First-principles data

When amorphous Al2O3 on Si3Ge is calculated with r2SCAN (remark: a learned potential made the glass; this method failed its lab check), the dielectric film density is 3.015 g/cc and the high-frequency dielectric constant of the insulator is 2.713. We ran r2SCAN on amorphous Al0.8Si0.2O1.6 on monolayer WSe2 (remark: a learned potential made the glass; this method failed its lab check) and found that its dielectric film density is 2.727 g/cc and its high-frequency dielectric constant of the insulator is 2.516. When amorphous Al0.8Sr0.2O1.02N0.25 on InP is calculated with r2SCAN (remark: a learned potential made the glass; this method failed its lab check), the dielectric film density is 3.306 g/cc and the high-frequency dielectric constant of the insulator is 3.032. When amorphous Nb0.8Ti0.2O2.4 on WS2 monolayer is calculated with r2SCAN (remark: a learned potential made the glass; this method failed its lab check), the dielectric film density is 3.689 g/cc and the high-frequency dielectric constant of the insulator is 4.135.